Computed values

Zr2PbO3 [#187] / PBEsol / D(E) averaged from about 0.2 eV below to about 0.2 eV above E_F: 0.552 states/eV per atom
Ta2O5 [#139], under an applied pressure of 7.5 GPa / PBEsol / unit cell dimension a: 5.222 Å / c-axis lattice parameter: 9.242 Å / mass density: 5.824 g/cm³ / nearest-neighbor distance averaged over all atoms: 1.880 Å; vs expt.: Ta2O5 (orthorhombic) at ambient pressure: density 8 g/cm³
Cd3HgSe2Te2 [#25] / PBE+D3 / Voigt–Reuss–Hill shear modulus: 11.93 GPa / VRH-averaged elastic modulus E: 32.89 GPa / Poisson's ratio ν_H in the Hill approximation: 0.378 / polycrystalline longitudinal sound velocity: 3.157 km/s / v_t (polycrystal): 1.398 km/s
Si2CGe [#156] / LDA / D(E) averaged from about 0.2 eV below to about 0.2 eV above E_F: 0.200 states/eV per atom
Cs4GaVP4 [#23] / SevenNet-0 (machine-learned potential) / incompressibility: 19 GPa
In2YAlN4 [#8] / RPBE / hole effective mass m_h* harmonically averaged over directions: 1.935 m₀
ScGaO3 [#155], under an applied pressure of 4 GPa / PBE / volume change: -2.082 %
Ti3MoN2 [#44] / LDA / volume per atom: 12 A^3/atom